First-principles data

Crystal; Symmetry; Case; experiment; Method; Remark; Result
CaBe2As2; No. 164; (11-20) slab, 7.6 Å thin film; -; LDA; -; ionization energy 4.29 eV
Be12Pt; No. 139; neutral point defect V_Be (site 2 of 3), supercell of 52 atoms, under platinum-rich conditions; -; MACE-MPA-0 (machine-learned potential); -; defect formation energy 0.49 eV
orthorhombic tridymite (SiO2); C2221; (110) surface, 13.2 Å film; SiO2 (phase not stated): electron affinity = 0.9 eV; HSE06@PBE; -; electron affinity 4.36 eV
MgZn3O4; Pm; -; -; SevenNet-l3i5+D3(BJ) (machine-learned potential); -; energy of formation -1.77 eV/atom
rosiaite-type CaSb2O6; -; (11-20) slab, 7.9 Å thin film; -; HSE06@PBE; -; ionization energy 8.51 eV
TaNbTe8; P422; -; -; PBEsol; doubtful: the k-mesh, or the interpolation on it, may be too coarse; highest zone-centre vibration of the computed cell 221.0 cm⁻¹
theta-Al2O3; No. 12; point defect F_O (site 2 of 3), doped with 5.56% fluorine; undoped Al2O3 (θ, C2/m): band gap = 7.4 eV; HSE06@PBE; -; "computed widest gap near the Fermi level 3.999 eV; computed gap between filled and empty levels 1.585 eV; net spin moment of the cell 1 μB; largest spin moment on one atom 0.120 μB"
CrNbSe4; No. 10; free-standing 2D crystal, 1-layer; -; rev-vdW-DF2; -; net moment 0.41 μB/atom
HfTaNbC3; No. 107; neutral point defect Hf_Nb, supercell size: 30 atoms; -; PBE; -; "mean outward shift of the defect site's first shell of neighbours 0.020 Å; largest shift of a host atom 0.024 Å"
LiF2H; No. 166; point defect O_F, 1 of 16 replaced; -; optB86b-vdW; -; "net spin moment of the cell 1 μB; largest spin moment on one atom 0.697 μB"
CdMgSSe; No. 160; (11-20) slab, 6.2 Å thin film; -; LDA; -; computed band gap 2.06 eV
ordered RuGe0.25Sn0.75; No. 146; -; -; AM05; -; volume 16.1 Å³/atom